First-principles data

Within DFT-HSE06, Rb2UO4 in I4/mmm is found to have a Young's modulus calculated with HSE06 of 70 GPa, a shear modulus G of 27 GPa, a K of 53 GPa, a minimum single-crystal shear modulus G_min of 13.0 GPa and a minimum thermal conductivity κ_min of 0.64 W/m-K.

MnBa2Si2O7I in #100 was studied in DFT-HSE06, where its Young's modulus calculated with HSE06 equals 119 GPa, its shear modulus G equals 46.4 GPa, its HSE06 bulk modulus equals 93 GPa and its polycrystalline Poisson's ratio equals 0.287.

Within DFT-HSE06, Al2MnO5 in #63 is found to have a Young's modulus calculated with HSE06 of 309 GPa, a shear modulus (HSE06) of 123 GPa, a HSE06 bulk modulus of 212 GPa and a maximum directional Young's modulus of 366 GPa.

VMg3O4 in #221 was studied in DFT-HSE06, where its Young's modulus calculated with HSE06 equals 305 GPa, its shear modulus (HSE06) equals 127 GPa, its HSE06 bulk modulus equals 173 GPa and its specific stiffness (E/ρ) equals 74.3 GPa cm³/g.

Within DFT-HSE06, VGa4O8 in #12 is found to have a Young's modulus calculated with HSE06 of 215 GPa, a shear modulus (HSE06) of 83 GPa and a K of 179 GPa.

AlMnBeBO6 in #5 was studied in DFT-HSE06, where its Young's modulus calculated with HSE06 equals 392 GPa, its shear modulus (HSE06) equals 160 GPa, its HSE06 bulk modulus equals 240 GPa and its specific stiffness (E/ρ) equals 94.1 GPa cm³/g.

AlInO3 in #62 was studied in DFT-HSE06, where its Young's modulus calculated with HSE06 equals 299 GPa, its shear modulus (HSE06) equals 117 GPa and its K equals 221 GPa.

Within DFT-HSE06, MgBe3TiB3P3O18 in P31c is found to have a Young's modulus calculated with HSE06 of 243 GPa, a shear modulus (HSE06) of 95 GPa, a HSE06 bulk modulus of 183 GPa and a specific stiffness (E/ρ) of 87.0 GPa cm³/g.

Within DFT-HSE06, Mn2SiO6 in #60 is found to have a Young's modulus calculated with HSE06 of 440 GPa, a shear modulus G of 179.2 GPa and a HSE06 bulk modulus of 270 GPa.

pyrite-type germanium(IV) oxide was studied in DFT-HSE06, where its Young's modulus calculated with HSE06 equals 436 GPa, its shear modulus (HSE06) equals 174 GPa and its K equals 291 GPa. In the lab, GeO2 (amorphous) shows a bulk modulus of 23.9 GPa. In the lab, GeO2 (amorphous, glass) shows a Young's modulus of 43.3 GPa. In the lab, GeO2 (rutile, P42/mnm) shows a shear modulus of 150.9 GPa (293 K, Hill average of single-crystal elastic constants, ultrasonic pulse).

HfB4O8 in #62 was studied in DFT-HSE06, where its Young's modulus calculated with HSE06 equals 332 GPa, its shear modulus (HSE06) equals 132 GPa and its K equals 233 GPa.

Within DFT-HSE06, Ta2ZrO6 in #14 is found to have a Young's modulus calculated with HSE06 of 278 GPa, a shear modulus (HSE06) of 106 GPa and a K of 249 GPa.

Within DFT-HSE06, ReTaBaNaO6 in #129 is found to have a Young's modulus calculated with HSE06 of 268 GPa, a shear modulus (HSE06) of 105 GPa and a K of 201 GPa.

Al3LuC3 in #148 was studied in DFT-HSE06, where its Young's modulus calculated with HSE06 equals 292 GPa, its shear modulus G equals 123.6 GPa and its HSE06 bulk modulus equals 153 GPa.

Within DFT-HSE06, T′-lanthanum copper oxide is found to have a Young's modulus calculated with HSE06 of 171 GPa, a shear modulus (HSE06) of 66 GPa and a K of 139 GPa. Experimentally, La2CuO4 (Cmce) has a Young's modulus of 152 GPa (ceramic, corrected to zero porosity) and a shear modulus of 63 GPa (ceramic, corrected to zero porosity). Experimentally, La2CuO4 (orthorhombic, Cmce) has a bulk modulus of 150 GPa (powder, energy-dispersive synchrotron X-ray diffraction).

Al2MnBO6 in #62 was studied in DFT-HSE06, where its Young's modulus calculated with HSE06 equals 327 GPa, its shear modulus (HSE06) equals 131 GPa, its HSE06 bulk modulus equals 212 GPa and its specific stiffness (E/ρ) equals 79.1 GPa cm³/g.